DFT results

scission of surface-bound CH2OH into surface-bound CH2 and OH on Mo(321); r2SCAN+rVV10//rev-vdW-DF2 (remark: the same calculation in rev-vdW-DF2 missed its lab check); activation barrier relative to the adsorbed reactant: 0.30 eV
H-transfer step from adsorbed CHNH to the Ir(111) surface, CHNH* → CNH* + H*; r2SCAN+rVV10//rev-vdW-DF2 (remark: the same calculation in rev-vdW-DF2 missed its lab check); activation barrier relative to the adsorbed reactant: 0.87 eV